| Compound | Symmetry | Case | Functional | Result |
|---|---|---|---|---|
| orthorhombic Mo4SnV | Cmmm | at a pressure of 1.5 GPa | TASK | density of states within about 0.2 eV of the Fermi level 0.874 states/eV per atom |
| AgCu8 | P-31m | +1% uniaxial strain along [1-100] | r2SCAN | lattice constant a 4.510 Å; lattice constant c 6.284 Å; density 9.311 g/cm³; mean distance to the nearest neighbour 2.514 Å; shortest distance from Ag to its first shell of neighbours 2.588 Å; longest distance from Ag to its first shell of neighbours 2.624 Å |